DFT results

When Br6TaTe2 (P-1) is calculated with r2SCAN+rVV10, the mass that the first step gives off as Br is 8.7 %.